r2SCAN+rVV10 predicts that WOBr4 [#79] (temp. 300 K) has a median speed (heat carriers along the worst direction) of 0.96 km/s and a median lifetime (heat carriers along the worst direction) of 10 ps.
r2SCAN meta-GGA predicts that SrGeTeO6 [#149] (temp. 300 K) has a median speed (heat carriers along the worst direction) of 1.9 km/s and a median lifetime (heat carriers along the worst direction) of 14 ps.
r2SCAN meta-GGA predicts that V8N [#136] (temp. 300 K) has a median speed (heat carriers along the worst direction) of 2.2 km/s and a median lifetime (heat carriers along the worst direction) of 22 ps.
r2SCAN meta-GGA predicts that Hf2N2S [#71] (temp. 300 K) has a median speed (heat carriers along the worst direction) of 2.0 km/s and a median lifetime (heat carriers along the worst direction) of 55 ps.
r2SCAN meta-GGA gives RhF4 [#43] (temp. 300 K) a median speed (heat carriers along the best direction) of 2.2 km/s and a median lifetime (heat carriers along the best direction) of 13 ps.
r2SCAN+rVV10 gives GeP [#160] (temp. 300 K) a median speed (heat carriers along the worst direction) of 1.4 km/s and a median lifetime (heat carriers along the worst direction) of 160 ps.
r2SCAN+rVV10 predicts that In3AsSe3 [Pmn21] (at 300 K) has a median speed (heat carriers along the best direction) of 1.2 km/s and a median lifetime (heat carriers along the best direction) of 14 ps.
r2SCAN meta-GGA gives Cu2SrO3 [#65] (temp. 300 K) a median speed (heat carriers along the best direction) of 2.8 km/s and a median lifetime (heat carriers along the best direction) of 4.9 ps.
r2SCAN+U+rVV10 predicts that CdI2-type VI2 [#164] (temp. 300 K) has a median speed (heat carriers along the best direction) of 1.5 km/s and a median lifetime (heat carriers along the best direction) of 22 ps.
r2SCAN meta-GGA gives VBaO3Cl [#62] (temp. 600 K) a median speed (heat carriers along the worst direction) of 1.8 km/s and a median lifetime (heat carriers along the worst direction) of 3.4 ps.
r2SCAN+rVV10 predicts that Sn3O4 [#14] (temp. 600 K) has a median speed (heat carriers along the best direction) of 1.9 km/s and a median lifetime (heat carriers along the best direction) of 13 ps.
r2SCAN meta-GGA gives Cr2S3 [P21/m] (at 300 K) a median speed (heat carriers along the best direction) of 2.5 km/s and a median lifetime (heat carriers along the best direction) of 14 ps.